Calculated properties

* Al2Ga4Se5S, nanosheet: SCAN (remark: doubtful) ionization energy 6.24 eV
* In2GaAl2P5 (R3m): GGA-PBEsol mean atomic volume 22.3 Å^3/atom
* InGa2As3 (Cm), Se_As (next to 4 Ga), +0.8% biaxial strain in the (10-10) plane (cubic {211}), 1 in 12 substituted: GGA-PBEsol computed ε(lowest unoccupied) − ε(highest occupied) 0.000 eV
* PtNiAl3 (Cm), neutral N_i, (11-20)-oriented, in-plane biaxial strain of -0.5%, supercell size 30 atoms: revPBE mean density of states in a window of roughly ±0.4 eV centred on E_F 0.252 states/eV per atom
* Li2HCl(10-10) surface (R-3m), 6.7 Å thick: HSE06@PBE ionization energy 5.54 eV
* YAlF6 (P4/mmm): GGA-PBEsol mean atomic volume 16.0 Å^3/atom
* InAlPSb(11-20) surface (R3m), 10.7 Å thick: revTPSS computed minimum vertical band gap 0.967 eV
* Sn2SSe3 (Pm): PBE+D3(BJ) cell length a 5.954 angstrom, length of lattice vector b 3.794 angstrom, c-axis lattice parameter 6.561 angstrom, crystal density 5.674 g/cm3, mean nearest-neighbour (NN) spacing 2.663 angstrom, conventional unit cell angle β 90.02 deg
* AlNbO4(010) surface (Pbcn), 5.6 Å thick: GGA-PBE electron affinity 3.56 eV
* Ni2In3 (P-3m1), (10-10) surface, 11.5 Å film: GGA-PBE mean density of states in a window of roughly ±0.2 eV centred on E_F 0.520 states/eV per atom
* RuVO4(010) surface (Cmmm), 9.9 Å thick: PET-MAD-S 1.6 (machine-learned potential) E_surf 0.88 J m-2
* Si4SnGe3 (P-43m): GFN1-xTB (tight binding) shear modulus (VRH average) 34.06 GPa, polycrystalline Young's modulus (Hill) 89.00 GPa, excess enthalpy over a mechanical mixture of F-43m SiSn and F-43m SiGe -83.20 meV per atom, Poisson's ratio ν_H in the Hill approximation 0.306, hardness (Vickers, empirical estimate) 5.143 GPa, longitudinal sound velocity v_l (polycrystalline) 5.605 km/s
* MgZnO2(010) surface (Cm), 4.9 Å thick: GGA-PBE (remark: doubtful: it includes the strain energy of another functional's geometry) E_surf 1.18 J m-2
* As2Sb2SeTe5 (Pm), nanosheet, thickness of 2 layers: PBEsol+D3(BJ) cleavage energy E_cl 0.84 J m-2
* Zn3S2Se(010) surface (Imm2), 17.3 Å thick: PBEsol+D3(BJ) (remark: doubtful: it includes the strain energy of another functional's geometry) E_surf 0.79 J m-2
* NiHg2CdPb2(11-20) surface (R-3m), 7.0 Å thick: MACE-MPA-0 (machine-learned potential) E_surf 0.35 J m-2